r²SCAN gives LaAu9Sn2 in R-3m an electron occupation of the 5s subshell per tin atom of 1.8, a normalized first moment of the occupied Sn 5s projected density of states about E_F of -6.53 eV, an electron occupation of the 5p subshell per tin atom of 2.6 and a normalized first moment of the occupied Sn 5p projected density of states about E_F of -3.19 eV.
HSE06 predicts that double perovskite Sr2CaIrO6 has a theoretical band-gap energy of 1.81 eV.
r2SCAN+rVV10 predicts that Ni11Ge2Te4 in P4mm has a mean Bader atomic volume of nickel of 11.3 Å3, a mean Bader atomic volume of germanium of 12.6 Å3 and a mean Bader atomic volume of tellurium of 26.6 Å3.
r²SCAN predicts that Y2Sc2Sn2N in I4/mmm has a log-log slope of magnetic moment versus volume of 0.38 and a bulk modulus of 85.9 GPa.
HSE06 gives La3IrSn2 in Pnma a theoretical band-gap energy of 0.00 eV.
r²SCAN predicts that YNb2Pd9 in I4/mmm has a principal component of the electric field gradient at the yttrium site of -3.78 ×10²¹ V/m², an yttrium electric field gradient (EFG) asymmetry parameter of 0.00, a principal component of the electric field gradient at the niobium site of -4.33 ×10²¹ V/m², a niobium electric field gradient (EFG) asymmetry parameter of 0.00, an absolute value of eQV_zz/h at the niobium nucleus of 33.5 MHz and a highest nuclear quadrupole resonance frequency of niobium of 5.58 MHz.
r2SCAN+rVV10 gives Sr6Bi3O in Cmc21 a principal component of the electric field gradient at the oxygen site of -0.83 ×10²¹ V/m², an oxygen electric field gradient (EFG) asymmetry parameter of 0.11, an absolute value of eQV_zz/h at the oxygen nucleus of 0.513 MHz and a highest nuclear quadrupole resonance frequency of oxygen of 0.153 MHz.
r²SCAN gives Cu2SnS2 in Pm a bandgap pressure coefficient α_P of -1.3 meV/GPa, a theoretical dE_g/d ln V of 0.05 eV and a bulk modulus of 35.7 GPa.
r²SCAN gives Sc4ZnGa3 in Pmm2 a mean Bader atomic volume of scandium of 12.9 Å3, a mean Bader atomic volume of zinc of 24.8 Å3 and a mean Bader atomic volume of gallium of 26.3 Å3.
r²SCAN predicts that TiNiRhSn in F-43m has a Ti 3d contribution to N(E_F) in states per eV per Ti atom of 1.25, a Ni 3d contribution to N(E_F) in states per eV per Ni atom of 1.12, a Rh 4d contribution to N(E_F) in states per eV per Rh atom of 0.54, a Sn 5s contribution to N(E_F) in states per eV per Sn atom of 0.030 and a Sn 5p contribution to N(E_F) in states per eV per Sn atom of 0.36.
r²SCAN predicts that Ta2Pd6Pt in C2/m has a bare plasma frequency ω_pl of 3.31 eV, a Fermi velocity v_F (rms) of 3.64 ×10⁵ m/s, a λ × ρ_0 of 18.2 ×10⁻¹⁶ Ω m², a minimum unscreened plasma frequency of 2.85 eV, a maximum plasma energy ħω_p of 3.59 eV and an electrical resistivity times electron mean free path (ρ·λ) for transport along the best axis of 15.4 ×10⁻¹⁶ Ω m².
r2SCAN+U predicts that CuMg3O4 in Cmmm has a formation enthalpy of -2.44 eV per atom.